| Formula | Case | Functional | Remark | Result |
|---|---|---|---|---|
| (101) surface of α-cristobalite SiO₂ with 4.9 NH₂ groups per nm² | band of the scissor of NH2 bonded to Si (7 modes per cell) at the reacting site before the step N-H* + HfCl4 → N-HfCl3* + HCl, 1.6 nm² surface cell | r2SCAN+rVV10 | such values missed their lab check in r2SCAN+rVV10; one of several forms of this termination | ω_harm (lowest mode of the band) 1561 cm^-1; harmonic frequency ω of the band's highest-frequency mode 1597 cm^-1 |
| amorphous InGaZnO₄ cooled from the melt at 270 K/ps | O atom (bonded to 2 Ga and 2 Zn; 2.66 Å from the defect) at an O vacancy holding one H (charge -1; as H on metal; the missing O was bonded to 1 In and 3 Zn; nearest metals In at 1.6 Å, In at 1.8 Å, Zn at 2.0 Å, Zn at 3.6 Å and In at 3.9 Å) | LAK on r2SCAN geometries | such values missed their lab check; a learned potential made the glass; metals trap two of the electrons, and in HSE06 such forms are almost never as stable as charge +1; includes a lasting rearrangement of the glass; the sign means little, as η is near 1 | ¹⁷O quadrupolar coupling constant C_Q -2.42 MHz |
| bare buckled-dimer Si(100)-p(2×2) + Cl (1.7 nm⁻²) | recoil ejection of Cl from the surface, outermost Cl atom with 1 Cl-Si bond to the surface, 5.063 eV recoil along the outward surface normal, 1.18 nm² cell, 0 K, single trajectory | r2SCAN molecular dynamics | - | net upward shift of the chlorine atom 10.15 fs into the trajectory 0.51 Å; net upward shift of the chlorine atom 22.47 fs into the trajectory 1.04 Å; net upward shift of the chlorine atom 37.7 fs into the trajectory 1.57 Å; net upward shift of the chlorine atom 57.33 fs into the trajectory 2.09 Å; net upward shift of the chlorine atom 80.94 fs into the trajectory 2.58 Å |
| Ru(PF₃)₅* → Ru(PF₃)₄* + PF₃* on Ru(0001) | - | rev-vdW-DF2 | this method puts whole depositions too far uphill | ΔE_rxn (species adsorbed separately) -2.85 eV |
| amorphous HfO₂ film surface with an areal OH density of 6.7/nm² | (cyclopentadienyl)tris(dimethylamido)hafnium adsorbed on a full inhibitor layer of hexafluoroacetylacetone (enol) (bound by Hhfac + OH* → C5HO2F6* + H2O; 2.5 per nm²), less one molecule per cell,, surface cell area 1.19 nm² | rev-vdW-DF2//r2SCAN+rVV10 | not checked against measurements; one patch of a glass that a learned potential made; the reference layer relaxed to a lower form | molecular ΔE_ads (negative for binding) -0.82 eV |
| CH₃ adsorbed on the Mo(110) surface with 2.3 preadsorbed Cp ligands per nm² | supercell area of 1.75 nm² | optB88-vdW//rev-vdW-DF2 | the same calculation in rev-vdW-DF2 missed its lab check on clean surfaces | adsorption energy E_ads (negative = bound) -2.58 eV |
| initially clean Cu(110) with 2.8 Cl atoms added per nm² | recoil ejection of Cl from the surface, topmost Cl, bonded to 2 Cu atoms of the slab, initial velocity along the outward normal, 0.72 nm² supercell, T = 0 K | r2SCAN molecular dynamics | not checked against measurements | estimated asymptotic outward kinetic energy of Cl for an initial recoil energy of 4.061 eV 0.16 eV; estimated asymptotic outward kinetic energy of Cl for an initial recoil energy of 5.519 eV 1.66 eV |